Computed values

Compound & Case & Method & Remark & ⁶⁷Zn Fermi contact coupling constant [MHz] & ⁶⁷Zn HFC tensor principal value of least magnitude [MHz] & ⁶⁷Zn HFC tensor principal value of intermediate magnitude [MHz] & Largest-magnitude principal value of the ⁶⁷Zn hyperfine tensor [MHz] \\
\hline
amorphous In-Ga-Zn oxide (In:Ga:Zn = 1:3:6) & Zn atom (neighbours O at 1.92, 1.96, 1.97 and 1.98 Å; nearest metal Zn at 2.97 Å; 4.26 Å from the defect) at interstitial H (charge 0; as H on metal; nearest metals Ga at 1.8 Å, Ga at 2.5 Å, Zn at 2.7 Å, Zn at 3.1 Å and Zn at 3.3 Å) & HSE06 on r²SCAN geometries & a learned potential made the glass; the isotropic part lacks core polarization; this form is never the stable one in HSE06 & -6.4 & -2.6 & -7.8 & -8.8 \\
amorphous InGaZnO4 (cooled at 3 K/ps) & Zn atom (neighbours O at 2.03, 2.06, 2.10, 2.13 and 2.22 Å; H at 1.83 Å; nearest metal Ga at 2.86 Å; 1.83 Å from the defect) at interstitial H (charge 0; as H on metal; nearest metals Zn at 1.7 Å, Zn at 1.8 Å, Ga at 2.9 Å, Zn at 3.4 Å and Zn at 3.5 Å) & LAK on r²SCAN geometries & a learned potential made the glass; the isotropic part lacks core polarization; this form is never the stable one in HSE06 & -33.5 & -17.4 & -39.1 & -43.9 \\
non-crystalline Ga-Zn oxide of metal composition Ga:Zn = 1:2 & Zn atom (neighbours O at 2.00, 2.00, 2.02 and 2.36 Å; nearest metal Zn at 2.73 Å; 2.25 Å from the defect) with the most spin in its sphere at an O vacancy (charge +1; the missing O was bonded to 4 Zn; nearest metals Zn at 1.8 Å, Zn at 2.2 Å, Zn at 2.2 Å, Zn at 2.5 Å and Zn at 3.3 Å) & HSE06 on r²SCAN geometries & not checked against measurements; a learned potential made the glass; it may ionize in a larger cell; the isotropic part lacks core polarization; this form is never the stable one in HSE06 & 220 & 214 & 218 & 230 \\
non-crystalline Ga-Zn oxide of metal composition Ga:Zn = 1:1 & Zn atom (neighbours O at 1.85 and 2.00 Å; nearest metal Ga at 2.71 Å; 2.17 Å from the defect) with the most spin in its sphere at an O vacancy (charge +1; the missing O was bonded to 2 Ga and 1 Zn; nearest metals Ga at 1.9 Å, Zn at 2.2 Å, Ga at 2.9 Å, Ga at 3.0 Å and Ga at 3.6 Å) & r²SCAN & not checked against measurements; a learned potential made the glass; the isotropic part lacks core polarization; this form is never the stable one in HSE06 & 365 & 353 & 356 & 385 \\